First-principles data

When MgCd2ZnTe4 [I-42m] (light: lamp, lifetime: 1, gap: HSE06, bands: semilocal) is calculated with AMSET (on r²SCAN's bands), the mobility of electrons in the cell is 392.7 cm²/(V s) and the mobility of holes in the cell is 36.3 cm²/(V s).